DFT results

Sc-Hf-Cu compound Sc$_{4}$HfCu (P4/mmm, No. 123) / PBEsol / minimum optical phonon frequency ω$_{min}$ at the Γ point (imaginary modes negative) 57.23 cm-1 / basal-plane ρ$_{e}$-ph at room temperature 71.95 μΩ-cm / phonon contribution to the c-axis resistivity at room temperature 158.6 μΩ-cm / λ$_{e}$-ph 0.692 / average distance an electron travels between collisions at room temperature 2.018 nm
Zr2SSeTe2 (P3m1, no. 156) / r²SCAN+rVV10 (remark: without LO-TO splitting) / highest Γ-point phonon frequency 291 cm-1
In4TeSe2S (Pm) / HSE06+D3(BJ) / calculated smallest valence-to-conduction band gap at the same k-point 1.135 eV / harmonic mean of the directional hole effective masses 0.248 m₀ / G$_{VRH}$ 16.92 GPa / Young's modulus (Voigt–Reuss–Hill average) 42.98 GPa / Poisson's ratio (Hill) 0.270
copper hafnium phosphide (CuHf$_{2}$P$_{3}$) (P$\bar{4}$m2, No. 115) / OFR2 / calculated energy gap 0.00 eV
Pd-Au-Cu compound PdAu$_{2}$Cu$_{9}$ (P$\bar{3}$m1, No. 164) / PBEsol / volume per atom 12.6 A^3/atom
Na2MnSnSe4 (I-4) / LDA / largest single-site spin moment (m$_{max}$) 3.943 μB
lanthanum yttrium aluminum oxide (La$_{2}$YAlO$_{6}$) (R$\bar{3}$, No. 148) / LC-ωPBE / calculated energy gap 11.76 eV
AlPOTeSe$_{2}$ (P1, No. 1) / PBEsol / speed of sound (longitudinal, polycrystalline) 3.195 km s⁻¹ / transverse wave speed c$_{T}$ in a polycrystalline solid 1.905 km s⁻¹ / Θ$_{D}$ (elastic) 215.4 K
aluminum niobium oxide (AlNbO$_{4}$) (I$\bar{4}$m2, No. 119), (001) biaxial strain, ε = -1% / HSE06 / calculated smallest valence-to-conduction band gap at the same k-point 3.139 eV
BeZn4Se4Te (Imm2) / PBEsol / volume per atom 22.2 A^3/atom
9R-BaSiO$_{3}$ / r²SCAN+D4 (remark: without LO-TO splitting) / highest Γ-point phonon frequency 808 cm-1
Pb$_{4}$CdS$_{3}$Se$_{2}$ (I4mm, No. 107) / vdW-DF3-opt1 / volume per atom 26.0 A^3/atom
Hg6SeSTe4 (C2) / r²SCAN+rVV10 / formation energy -0.18 eV atom⁻¹
Ga$_{3}$B$_{2}$As$_{5}$ (R3m, No. 160) / optB86b-vdW (remark: doubtful: it includes the strain energy of another functional's geometry) / formation energy -0.01 eV atom⁻¹
ScGe2 (Cmcm), +2% biaxial strain in the (001) plane, other dimensions held / LDA (VWN) / electronic DOS in a window of about ±0.2 eV centered on the Fermi energy 0.450 states/eV per atom
beryllium cadmium zinc telluride (Be$_{2}$CdZn$_{2}$Te$_{5}$) (R3m, No. 160) / PBEsol / calculated energy gap 1.44 eV